{"formula": "Ba2SnMo2N4", "sg": "P-1", "xc": "DFT-r2SCAN", "remark": "the magnetic order is undecided", "maximum local moment m_max [Bohr magnetons]": 0.05, "μ_0M_s [T]": 0.00, "magnitude of the spin polarization at the Fermi level [%]": 7}
{"formula": "W2FePd", "sg": "Cmme", "xc": "DFT-r2SCAN", "remark": "the magnetic order is undecided", "maximum local moment m_max [Bohr magnetons]": 3.08, "μ_0M_s [T]": 0.00, "magnitude of the spin polarization at the Fermi level [%]": 0.00, "energy of the lowest non-ferromagnetic order relative to the ferromagnetic state [meV per magnetic atom]": -3}
{"formula": "FeMoO4", "sg": "P2/c", "xc": "r2SCAN+U", "maximum local moment m_max [Bohr magnetons]": 3.42, "μ_0M_s [T]": 0.00}
{"formula": "Mg4NiMn3O8", "sg": "C222", "xc": "r2SCAN+U", "maximum local moment m_max [Bohr magnetons]": 4.24, "energy of the lowest non-ferromagnetic order relative to the ferromagnetic state [meV per magnetic atom]": -30}
{"formula": "CoMn2S3", "sg": "R-3m", "xc": "r2SCAN+rVV10", "maximum local moment m_max [Bohr magnetons]": 4.22, "μ_0M_s [T]": 0.00, "energy of the lowest non-ferromagnetic order relative to the ferromagnetic state [meV per magnetic atom]": -94}
{"formula": "BaNi2HfO6", "sg": "Cm", "xc": "r2SCAN+U", "remark": "the magnetic order is undecided", "maximum local moment m_max [Bohr magnetons]": 1.67, "μ_0M_s [T]": 0.05, "magnitude of the spin polarization at the Fermi level [%]": 1, "energy of the lowest non-ferromagnetic order relative to the ferromagnetic state [meV per magnetic atom]": -30}
{"formula": "TlCuFe2Se4", "sg": "P3_1", "xc": "HSEsol", "maximum local moment m_max [Bohr magnetons]": 3.65, "μ_0M_s [T]": 0.00, "energy of the lowest non-ferromagnetic order relative to the ferromagnetic state [meV per magnetic atom]": -318}
{"formula": "Ti4MnAl3", "sg": "P4/mmm", "xc": "DFT-PBEsol", "maximum local moment m_max [Bohr magnetons]": 0.73, "μ_0M_s [T]": 0.02, "magnitude of the spin polarization at the Fermi level [%]": 5, "energy of the lowest non-ferromagnetic order relative to the ferromagnetic state [meV per magnetic atom]": 4}
{"formula": "CaVO3", "sg": "P4mm", "xc": "DFT-HSE06", "maximum local moment m_max [Bohr magnetons]": 0.70, "μ_0M_s [T]": 0.00}
{"formula": "LaFeSnO5", "sg": "P2_12_12_1", "xc": "r2SCAN+U+rVV10", "maximum local moment m_max [Bohr magnetons]": 3.78, "μ_0M_s [T]": 0.00, "energy of the lowest non-ferromagnetic order relative to the ferromagnetic state [meV per magnetic atom]": -7}
{"formula": "Mn3ReN4", "sg": "P-43m", "xc": "DFT-r2SCAN", "remark": "the magnetic order is undecided", "maximum local moment m_max [Bohr magnetons]": 3.52, "μ_0M_s [T]": 0.00, "magnitude of the spin polarization at the Fermi level [%]": 0.00}
{"formula": "NbSbSe4", "sg": "P3", "xc": "r2SCAN+rVV10", "remark": "the magnetic order is undecided", "maximum local moment m_max [Bohr magnetons]": 0.54, "μ_0M_s [T]": 0.07, "magnitude of the spin polarization at the Fermi level [%]": 59, "energy of the lowest non-ferromagnetic order relative to the ferromagnetic state [meV per magnetic atom]": 0.0}
{"formula": "Co3TiS5", "sg": "P-3m1", "xc": "r2SCAN+rVV10", "maximum local moment m_max [Bohr magnetons]": 1.90, "μ_0M_s [T]": 0.00, "magnitude of the spin polarization at the Fermi level [%]": 0.00, "energy of the lowest non-ferromagnetic order relative to the ferromagnetic state [meV per magnetic atom]": -25}
{"formula": "Co2CuGe3", "sg": "P2_12_12_1", "xc": "DFT-r2SCAN", "maximum local moment m_max [Bohr magnetons]": 0.74, "μ_0M_s [T]": 0.12, "magnitude of the spin polarization at the Fermi level [%]": 33, "energy of the lowest non-ferromagnetic order relative to the ferromagnetic state [meV per magnetic atom]": 17}
{"formula": "Mn2Ni2GeTe", "sg": "I-42d", "xc": "DFT-r2SCAN", "maximum local moment m_max [Bohr magnetons]": 3.77, "μ_0M_s [T]": 0.98, "magnitude of the spin polarization at the Fermi level [%]": 63, "energy of the lowest non-ferromagnetic order relative to the ferromagnetic state [meV per magnetic atom]": 175}
{"formula": "Mn2AsTe", "sg": "P-6m2", "xc": "DFT-r2SCAN", "maximum local moment m_max [Bohr magnetons]": 4.04, "μ_0M_s [T]": 0.00, "magnitude of the spin polarization at the Fermi level [%]": 0.00, "energy of the lowest non-ferromagnetic order relative to the ferromagnetic state [meV per magnetic atom]": -20}
{"formula": "LiVF3", "sg": "P6322", "xc": "DFT-r2SCAN", "maximum local moment m_max [Bohr magnetons]": 2.11, "μ_0M_s [T]": 0.00, "energy of the lowest non-ferromagnetic order relative to the ferromagnetic state [meV per magnetic atom]": -283}
{"formula": "Fe5B2Sb", "sg": "I4/mcm", "xc": "DFT-r2SCAN", "maximum local moment m_max [Bohr magnetons]": 2.63, "μ_0M_s [T]": 0.00, "magnitude of the spin polarization at the Fermi level [%]": 0.00, "energy of the lowest non-ferromagnetic order relative to the ferromagnetic state [meV per magnetic atom]": -17}
{"formula": "FeNiAl2", "sg": "P4/mmm", "xc": "DFT-r2SCAN", "maximum local moment m_max [Bohr magnetons]": 1.75, "μ_0M_s [T]": 0.00, "magnitude of the spin polarization at the Fermi level [%]": 0.00, "energy of the lowest non-ferromagnetic order relative to the ferromagnetic state [meV per magnetic atom]": -75}
{"formula": "CuFeInO4", "sg": "Cm", "xc": "r2SCAN+U", "maximum local moment m_max [Bohr magnetons]": 3.82, "μ_0M_s [T]": 0.00, "energy of the lowest non-ferromagnetic order relative to the ferromagnetic state [meV per magnetic atom]": -70}
{"formula": "Co6Ir", "sg": "Fm-3m", "xc": "DFT-r2SCAN", "maximum local moment m_max [Bohr magnetons]": 2.00, "μ_0M_s [T]": 1.57, "magnitude of the spin polarization at the Fermi level [%]": 61, "energy of the lowest non-ferromagnetic order relative to the ferromagnetic state [meV per magnetic atom]": 139}
{"formula": "La2CoTiS5", "sg": "P21/c", "xc": "r2SCAN+rVV10", "maximum local moment m_max [Bohr magnetons]": 1.72, "μ_0M_s [T]": 0.00}
{"formula": "MoFeC", "sg": "Fdd2", "xc": "DFT-r2SCAN", "maximum local moment m_max [Bohr magnetons]": 2.54, "μ_0M_s [T]": 0.85, "magnitude of the spin polarization at the Fermi level [%]": 40, "energy of the lowest non-ferromagnetic order relative to the ferromagnetic state [meV per magnetic atom]": 24}
{"formula": "CuMgV2O6", "sg": "C222_1", "xc": "r2SCAN+U", "remark": "the magnetic order is undecided", "maximum local moment m_max [Bohr magnetons]": 0.78, "μ_0M_s [T]": 0.09, "energy of the lowest non-ferromagnetic order relative to the ferromagnetic state [meV per magnetic atom]": 1}
{"formula": "LuMnCo", "sg": "Imma", "xc": "DFT-r2SCAN", "maximum local moment m_max [Bohr magnetons]": 3.25, "μ_0M_s [T]": 0.95, "magnitude of the spin polarization at the Fermi level [%]": 54, "energy of the lowest non-ferromagnetic order relative to the ferromagnetic state [meV per magnetic atom]": 45}
{"formula": "MoPNSe3", "sg": "Pmma", "xc": "r2SCAN+rVV10", "maximum local moment m_max [Bohr magnetons]": 0.62, "μ_0M_s [T]": 0.00, "magnitude of the spin polarization at the Fermi level [%]": 0.00, "energy of the lowest non-ferromagnetic order relative to the ferromagnetic state [meV per magnetic atom]": -32}
{"formula": "AlRuO4", "sg": "I41md", "xc": "DFT-HSE06", "maximum local moment m_max [Bohr magnetons]": 1.52, "μ_0M_s [T]": 0.00}
{"formula": "Ag3V4O12", "sg": "C2", "xc": "DFT-r2SCAN", "maximum local moment m_max [Bohr magnetons]": 0.26, "μ_0M_s [T]": 0.04, "magnitude of the spin polarization at the Fermi level [%]": 100, "energy of the lowest non-ferromagnetic order relative to the ferromagnetic state [meV per magnetic atom]": 10}
{"formula": "ZrRuF8", "sg": "P-1", "xc": "r2SCAN+rVV10", "maximum local moment m_max [Bohr magnetons]": 1.08, "μ_0M_s [T]": 0.00, "energy of the lowest non-ferromagnetic order relative to the ferromagnetic state [meV per magnetic atom]": -1}
{"formula": "MnFe4In5O15", "sg": "Cmcm", "xc": "r2SCAN+U+rVV10", "remark": "the magnetic order is undecided", "maximum local moment m_max [Bohr magnetons]": 3.85, "μ_0M_s [T]": 0.16, "energy of the lowest non-ferromagnetic order relative to the ferromagnetic state [meV per magnetic atom]": -188}
{"formula": "MnHf2TaN5", "sg": "Cmcm", "xc": "DFT-r2SCAN", "maximum local moment m_max [Bohr magnetons]": 3.39, "μ_0M_s [T]": 0.00, "magnitude of the spin polarization at the Fermi level [%]": 0.00, "energy of the lowest non-ferromagnetic order relative to the ferromagnetic state [meV per magnetic atom]": -5}
{"formula": "CuFeVO5", "sg": "Pnnm", "xc": "DFT-r2SCAN", "maximum local moment m_max [Bohr magnetons]": 3.60, "μ_0M_s [T]": 0.00, "energy of the lowest non-ferromagnetic order relative to the ferromagnetic state [meV per magnetic atom]": -144}